cubic AgCu3Hf4Mg4Zn4 (P-43m, No. 215) by hybrid DFT (HSE06) (remark: doubtful: it includes the strain energy of another functional's geometry) → formation energy per atom -0.12 eV/atom
orthorhombic ordered EuMg0.25Zn0.75Ge (Imm2, No. 44) by DFT-PBEsol → formation energy per atom -0.60 eV/atom
GeH4 (I-43m) by DFT (LDA) → formation energy per atom 0.06 eV/atom
monoclinic Al4AsGa2Sb5 (Cm, No. 8) by r2SCAN+D3(BJ) (remark: doubtful: it includes the strain energy of another functional's geometry) → formation energy per atom -0.25 eV/atom
triclinic InLa4O12Sc3 (P-1, No. 2) by mBEEF (remark: doubtful: it includes the strain energy of another functional's geometry) → formation energy per atom -3.59 eV/atom
SrLiSn (P-6m2) by DFT (r2SCAN) → formation energy per atom -0.60 eV/atom
orthorhombic Al2CrNi3 (Cmmm, No. 65) by SevenNet-0 (machine-learned potential) → formation energy per atom -0.38 eV/atom
tetragonal CdHfN2 (I4_1/amd, No. 141) by AM05 (remark: doubtful: it includes the strain energy of another functional's geometry) → formation energy per atom -0.75 eV/atom
monoclinic Ba2Cl2O2Zn (C2/m, No. 12) by hybrid DFT (HSE06) → formation energy per atom -2.40 eV/atom
hexagonal LaSeTeTl (P-6m2, No. 187) by PET-OMat-S (machine-learned potential) → formation energy per atom -1.30 eV/atom
cubic LaO2 (Fm-3m, No. 225) by DFT-PBEsol → formation energy per atom -2.66 eV/atom
tetragonal AuLiO4Sr2 (P4/mmm, No. 123) by DFT (r2SCAN) → formation energy per atom -2.12 eV/atom
monoclinic SSe2Zn3 (Pm, No. 6) by DFT-PBEsol → formation energy per atom -0.70 eV/atom
monoclinic Al4CaCuPtSr (C2, No. 5), C2 ordered phase by DFT (r2SCAN) → formation energy per atom -0.62 eV/atom
Sn6Ge5Si (P3m1) by r2SCAN+rVV10 (remark: doubtful: it includes the strain energy of another functional's geometry) → formation energy per atom 0.13 eV/atom
PdTe (P63mc) by rSCAN → formation energy per atom -0.14 eV/atom [experiment: PdTe (P63/mmc): formation enthalpy -39 kJ/mol, or -0.2 eV/atom (298 K)]